rev-vdW-DF2 predicts that Y₂ScTi₃Pt₃ intermetallic (Amm2) (remark: doubtful: it includes the strain energy of another functional's geometry) has a ΔH_mix relative to ScTiPt (P-62m) and YTiPt (P-62m) of 2.574 meV/atom.